Au2Ga5, (001) film, about 10 Å thick (on the ordered crystal's own axes) by HISS → calculated electronic band gap 0.00 eV
TiNb₃C₃ (R3m) by rev-vdW-DF2 → calculated electronic band gap 0.00 eV
CsRh₂As₂ (I4/mmm), (101) slab, 7.7-Å-thick slab by PBEsol+DMFT → calculated electronic band gap 0.00 eV
Sn₃P₄ (R3̄m), (112̄0) slab, 8.2-Å-thick slab by PBEsol → calculated electronic band gap 0.00 eV
Rb₂K₂Zn₂SiGe (Amm2) by HSE06 → calculated electronic band gap 0.77 eV
scheelite-type barium molybdate, (001) slab, 12.6-Å-thick slab by HISS → calculated electronic band gap 6.35 eV; vs measured: bulk BaMoO4 (scheelite, I41/a): optical gap 4.5 eV (powder, ball-milled 5 h at 500 rpm, crystallite size 24 nm, UV-Vis absorption)
Sr₄ZnIn₃ (P4/mmm) by HSE06 → calculated electronic band gap 0.00 eV
B2 iron monosilicide by HISS → calculated electronic band gap 0.00 eV; vs measured: FeSi (P213): band gap 0.04 eV (approximate value, correlation-induced gap)
AgBS2 (P21) by HISS → calculated electronic band gap 2.49 eV
MgTiIrAl (F4̄3m) by v2-sregTM → calculated electronic band gap 1.01 eV
copper indium sulfide, thin (010)-oriented layer, roughly 8 angstroms thick, using the ordered phase's crystallographic axes, outermost sulfur atoms replaced by tellurium by PBEsol → calculated electronic band gap 0.98 eV
Ba5Ga (P4/mmm), (110) surface, 8.8 Å film by r²SCAN+SOC → calculated electronic band gap 0.00 eV
Y₅PdCu₄ (P4/mmm), (101) slab, 10.1-Å-thick slab by HISS → calculated electronic band gap 0.00 eV
MgLaSn (I4/mmm), (100) slab, 6.8-Å-thick slab by HSE06 → calculated electronic band gap 0.00 eV
TaRu₅Si₄ (P4/mmm), (110) slab, 4.1-Å-thick slab by r²SCAN+D3(BJ)-ATM+SOC → calculated electronic band gap 0.00 eV
Ti₂In (P6₃/mmc), (112̄0) slab, 4.7-Å-thick slab by HSE06 → calculated electronic band gap 0.00 eV
germanium monoxide (Imm2), freestanding sheet, 1L nanosheet by HSE06 → calculated electronic band gap 3.82 eV
Y₂RuIn₃ (P6₃/mmc) by HSE06 → calculated electronic band gap 0.00 eV
TiVCrMn (P4mm) by HSE06 → calculated electronic band gap 0.00 eV
ZnCdAs₈ (P1̄) by revTPSS → calculated electronic band gap 0.00 eV
FeRh₄AuGa₂ (P4/mmm) by WC → calculated electronic band gap 0.00 eV
InBi₂Se₄ (R3̄m), freestanding sheet, 1L nanosheet by HSE06+D3(BJ) → calculated electronic band gap 0.00 eV
SrCaAuAg (F4̄3m), (110) slab, 10.5-Å-thick slab by HSE06 → calculated electronic band gap 0.00 eV
La₂Au (Pnma), (001) slab, 4.7-Å-thick slab by PBEsol → calculated electronic band gap 0.00 eV
Ga2SnI6 (R3), sheet, 2 layers by LDA → calculated electronic band gap 2.00 eV
HfRhCuZn (F-43m), (110) surface, 6.6 Å film by HSE06 → calculated electronic band gap 0.00 eV
Pb₈Se₃S₃Te₂ (F222) by HSEsol (remark: doubtful: the cell's symmetry or starting geometry may have kept it from a lower structure) → calculated electronic band gap 0.52 eV
BaIrGe (P2₁3) by HSE06 → calculated electronic band gap 0.00 eV
V₈AlGe₂ (C2/m), (001) slab, 5.6-Å-thick slab by HSE06 → calculated electronic band gap 0.00 eV
Mg₄Pt₂InAl (P6̄m2), (112̄0) slab, 6.7-Å-thick slab by HSEsol → calculated electronic band gap 0.00 eV
NaMgSb (P4/nmm), (001) slab, 7.6-Å-thick slab by PBEsol → calculated electronic band gap 1.29 eV
β-sodium gallate by HSE03 → calculated electronic band gap 4.40 eV